Ca2Ni2In (Immm, orthorhombic) / r2SCAN / wavelength at the reflectance minimum: 520 nm / reflectance R(λ_dip): 50 %
Ba4SnP (P4/mmm) / r2SCAN / bandwidth of hyperbolic dispersion: 0.00 eV / average interband ε₂ between 800 and 2500 nm: 5.4
CaNiMoO(PO4)2 (Pnma) / r2SCAN+U / elastic stiffness constant C11: 172 GPa / elastic stiffness constant C12: 68.1 GPa / elastic stiffness constant C13: 55.5 GPa / elastic stiffness constant C22: 277 GPa / elastic stiffness constant C23: 29.6 GPa / elastic stiffness constant C33: 84.4 GPa
NaScF4 (P3_1, trigonal) / r2SCAN / effective mass of holes in the a–b plane: 49 m_0 / hole effective mass along the c axis: 19 m_0
LiH2AsO4 (Pna2_1, orthorhombic) / r2SCAN shifted to the HSE06 gap / static refractive index n(0): 1.56 / ε∞: 2.45 / refractive index at a wavelength of 589 nm: 1.58 / zero-frequency electronic birefringence Δn(0): 0.055 / birefringence value (Δn) at λ = 589 nm: 0.058 / Abbe coefficient: 61
ScZr2In3 (Cmmm, orthorhombic) / r2SCAN / n(In 5p) per atom summed over filled states: 2.3 / occupied In 5p band centre relative to EF: -2.75 eV
C16H38I2N4O2 (P-1) / HSE06 / calculated VBM–CBM gap: 4.81 eV
Ca2Pd4Sn3Bi (P-4m2, tetragonal) / r2SCAN / ωp: 4.77 eV / root mean square (RMS) electron velocity on the Fermi surface: 6.79 ×10⁵ m/s / resistivity–mean free path product (ρλ): 15.2 ×10⁻¹⁶ Ω m² / lowest plasma frequency ωp: 2.90 eV / max. plasma freq.: 5.48 eV / product of bulk resistivity and mean free path (ρ0λ) along the optimal axis: 11.5 ×10⁻¹⁶ Ω m²
MnRhGa2 (P4/mmm, tetragonal) / r2SCAN / magnetisation μ0M: 0.59 T / spin polarization P at the Fermi energy: -29 %
Hf4Se5S (C2/m) / r2SCAN / R(450 nm): 45 % / R(550 nm): 47 % / R(633 nm): 51 % / R(650 nm): 51 %
TiCu5Zn6 (Immm, orthorhombic) / r2SCAN / average Bader volume of Ti: 10.8 Å3 / average Bader volume of Cu: 13.2 Å3 / average Bader volume of Zn: 13.2 Å3
TeOF2 (Pnna, orthorhombic) / r2SCAN+rVV10 / n(F 2p) per atom summed over filled states: 5.6 / occupied F 2p band center relative to the valence band maximum: -3.22 eV
FrV2Br6 (C2/m) / r2SCAN+U+rVV10 / ΔEf: -1.29 eV atom⁻¹
YRh2In5 (Immm, orthorhombic) / r2SCAN / interband contribution to ε2 at 0.5 eV: 43 / interband contribution to ε2 at 0.75 eV: 52 / interband contribution to ε2 at 1 eV: 42 / interband contribution to ε2 at 1.25 eV: 29 / interband contribution to ε2 at 1.5 eV: 23 / interband contribution to ε2 at 2 eV: 22
Hf2Be2Tl (Cmmm, orthorhombic) / r2SCAN / density of states at the Fermi level: 0.42 per eV per atom
SrAuZn11 (C2/m, monoclinic) / r2SCAN / interband contribution to ε2 at 3 eV: 11 / interband contribution to ε2 at 5 eV: 3.6